Q: What does RPBE-D3//r²SCAN+rVV10 give for RuCp2 adsorbed on bare α-Al2O3(0001) (not dissociated, surface concentration 0.73E14 cm-2) (remark: not checked against measurements)?
A: The adsorption energy E$_{ads}$ (negative = exothermic) is -1.41 eV.

Task: estimate the vdW-DF2 result for TiCl$_4$(ads) on clean Nb(110) (not dissociated, surface concentration 0.81E14 cm-2) (remark: the same calculation in r2SCAN+rVV10 missed its lab check).
Answer: adsorption energy E$_{ads}$ (negative = exothermic) -2.78 eV

Task: estimate the optB88-vdW//rev-vdW-DF2 result for CH3NCNCH3 adsorbed on Si-terminated CoSi2(111) (remark: the same calculation in rev-vdW-DF2 missed its lab check).
Answer: E$_{ads}$ (negative if bound) -2.39 eV and energy of formation from CH$_4$(g), NH$_3$(g) and H$_2$(g) 2.82 eV

Q: What does optB88-vdW//rev-vdW-DF2 give for SiBr$_3$CH$_3$ on (131)-oriented C54 TiSi$_2$ with a mixed Si/Ti terminating layer (crystal axes chosen so that a < b < c) (remark: the same calculation in rev-vdW-DF2 missed its lab check)?
A: The E$_{ads}$ (negative if bound) is -1.25 eV and the reaction energy of formation from gaseous CH$_4$, SiH$_4$, HBr and H$_2$ is -3.57 eV.

Q: What does rev-vdW-DF2 give for EtOH adsorbed on bare Rh(111) (coverage 1.01 per nm², intact) (remark: the same calculation in r2SCAN+rVV10 missed its lab check)?
A: The adsorption energy E$_{ads}$ (negative = exothermic) is -0.75 eV.

Q: What does RPBE-D3//r²SCAN+rVV10 give for CF$_4$ on Si(100)-(2×1) where every dimer carries one OH on one atom and one H on the other, the OH always on the same side of the row (not dissociated, surface concentration 0.85E14 cm-2) (remark: not checked against measurements)?
A: The adsorption energy E$_{ads}$ (negative = exothermic) is -0.09 eV.

Task: estimate the rev-vdW-DF2//r²SCAN+rVV10 result for Zr(NMe2)4 adsorbed on 4H-SiC(0001), with one OH on each top Si atom (coverage 1.02 per nm², intact) (remark: not checked against measurements; an idealized termination; at best metastable, as a reacted form is lower in r2SCAN+rVV10).
Answer: adsorption energy E$_{ads}$ (negative = exothermic) -0.84 eV

Q: What does r²SCAN+rVV10 give for RuCpEt(CO)2 adsorbed on amorphous SiO2 with 4.1 OH per nm² (not dissociated, surface concentration 0.69E14 cm-2) (remark: this method missed its lab check; one small patch, and a learned potential made the glass; the surface is metastable, as it has a lower form)?
A: The adsorption energy E$_{ads}$ (negative = exothermic) is -0.97 eV.

Q: What does RPBE//rev-vdW-DF2 give for CH$_3$CN adsorbed on TiN(100) exposing both N and Ti atoms (remark: the same calculation in rev-vdW-DF2 missed its lab check)?
A: The E$_{ads}$ (negative if bound) is -0.19 eV and the energy of formation from CH$_4$(g), NH$_3$(g) and H$_2$(g) is 3.30 eV.

Q: What does RPBE-D3//r²SCAN+rVV10 give for Hf(NMe2)4 adsorbed on bare InP(110) (not dissociated, surface concentration 0.68E14 cm-2) (remark: the same calculation in r2SCAN+rVV10 missed its lab check)?
A: The adsorption energy E$_{ads}$ (negative = exothermic) is -1.49 eV.

Q: What does ωB97M-V//r²SCAN+rVV10 give for ClF3 adsorbed on Ge(100)-(2×1), with one H on each dimer atom (coverage 0.78 per nm², intact) (remark: not checked against measurements; at best metastable, as a reacted form is lower in r2SCAN+rVV10)?
A: The adsorption energy E$_{ads}$ (negative = exothermic) is 0.12 eV.

Q: What does vdW-DF2 give for the clean (111) surface of iridium with adsorbed N,N-dimethyltrimethylsilylamine (not dissociated, surface concentration 0.98E14 cm-2) (remark: the same calculation in r2SCAN+rVV10 missed its lab check)?
A: The adsorption energy E$_{ads}$ (negative = exothermic) is -0.76 eV.

Task: estimate the ωB97M-V//r²SCAN+rVV10 result for SiCl$_4$/GaN(10$\bar{1}$0), clean surface (not dissociated, surface concentration 1.01E14 cm-2) (remark: not checked against measurements; at best metastable, as a reacted form is lower in r2SCAN+rVV10).
Answer: adsorption energy E$_{ads}$ (negative = exothermic) -0.71 eV

Q: What does rev-vdW-DF2//r²SCAN+rVV10 give for SiH4 adsorbed on amorphous HfO2 with 6.7 OH per nm² (coverage 0.84 per nm², intact) (remark: not checked against measurements; one small patch, and a learned potential made the glass)?
A: The adsorption energy E$_{ads}$ (negative = exothermic) is -0.33 eV.

Task: estimate the r²SCAN+rVV10 result for HF adsorbed on θ-TaN(0001), with a full layer of NH in the places of the next N (coverage 1.12 per nm², intact) (remark: not checked against measurements; an idealized termination).
Answer: adsorption energy E$_{ads}$ (negative = exothermic) -0.48 eV

Q: What does r²SCAN+rVV10 give for AlMe2Cl adsorbed on bare bixbyite Y2O3(111) (not dissociated, surface concentration 0.52E14 cm-2) (remark: not checked against measurements; partly dissociated, with a bond stretched by over 18%; counts from the monomer, though the vapour can be largely dimers)?
A: The adsorption energy E$_{ads}$ (negative = exothermic) is -3.60 eV.

Q: What does RPA+rSE@PBEsol//r²SCAN+rVV10 give for AlCl3 adsorbed on bare β-Si3N4(0001) (coverage 0.67 per nm², intact) (remark: not checked against measurements; counts from the monomer, though the vapour can be largely dimers; the surface is metastable, as it has a lower form; at best metastable, as a reacted form is lower in r2SCAN+rVV10)?
A: The adsorption energy E$_{ads}$ (negative = exothermic) is -3.97 eV.

Q: What does HSE06-D3//r²SCAN+rVV10 give for TiCl$_4$ adsorbed on a bare anatase TiO$_2$(001) slab (not dissociated, surface concentration 0.78E14 cm-2) (remark: not checked against measurements; partly dissociated, with a bond stretched by over 18%; the real surface's reconstruction is left out; at best metastable, as a reacted form is lower in r2SCAN+rVV10; a bond of the surface opens)?
A: The adsorption energy E$_{ads}$ (negative = exothermic) is -3.92 eV.

Task: estimate the vdW-DF2 result for SiH$_4$/RuO$_2$(110), clean surface (not dissociated, surface concentration 0.85E14 cm-2) (remark: the same calculation in r2SCAN+rVV10 missed its lab check; at best metastable, as a reacted form is lower in r2SCAN+rVV10).
Answer: adsorption energy E$_{ads}$ (negative = exothermic) -0.26 eV

Q: What does r²SCAN+rVV10//rev-vdW-DF2 give for H$_2$(ads) on PhEt/Ru(0001) (PhEt coverage 1.9 nm⁻²) (1.59 nm² cell, PhEt: ethylbenzene) (remark: the same calculation in rev-vdW-DF2 missed its lab check on clean surfaces; an adsorbed state may be short-lived)?
A: The E$_{ads}$ (negative if bound) is -0.58 eV.

Task: estimate the rev-vdW-DF2//r²SCAN+rVV10 result for Hf(NMe2)4 adsorbed on bare α-MoO3(010) (coverage 0.77 per nm², intact) (remark: not checked against measurements; the gap nearly closes, so it's sensitive to the cell and method).
Answer: adsorption energy E$_{ads}$ (negative = exothermic) -1.67 eV

Q: What does RPBE-D3//r²SCAN+rVV10 give for SOCl$_2$/m-ZrO$_2$($\bar{1}$11) (clean surface) (not dissociated, surface concentration 0.75E14 cm-2) (remark: not checked against measurements; at best metastable, as a reacted form is lower in r2SCAN+rVV10)?
A: The adsorption energy E$_{ads}$ (negative = exothermic) is -0.63 eV.

Task: estimate the r²SCAN+rVV10 result for MeOH adsorbed on bare hexagonal La2O3(0001) (not dissociated, surface concentration 0.83E14 cm-2) (remark: at best metastable, as a reacted form is lower in r2SCAN+rVV10).
Answer: adsorption energy E$_{ads}$ (negative = exothermic) -0.80 eV

Task: estimate the optB88-vdW//rev-vdW-DF2 result for RuF4 on RuAl(100) with Al termination and an I precoverage of 4.7 per nm² (1.07 nm² cell) (remark: the same calculation in rev-vdW-DF2 missed its lab check on clean surfaces).
Answer: E$_{ads}$ (negative if bound) -7.20 eV and weakening of adsorption relative to the clean surface (positive if weaker) 1.42 eV